{"formula": "Mo(110) (clean surface)", "case": "surface Mo atom (bonded to H and 10 Mo, and to C of the adsorbate; level with the adsorbate-free surface's top heavy atom) beside the adsorbed product of the step ZnEt* → Zn* + Et* (earlier: ZnEt2 dissociates at its bond to Et), surface concentration Γ = 0.89 nm⁻²", "xc": "PBEsol ΔSCF on r2SCAN+rVV10 geometries", "remark": "its lab check passed, but had no case like this; the product may have lower forms", "BE(Mo 3d5/2) relative to the Fermi edge with single-line experimental calibration [eV]": 227.75, "XPS chemical shift of Mo 3d5/2 from the substrate component [eV]": -0.14}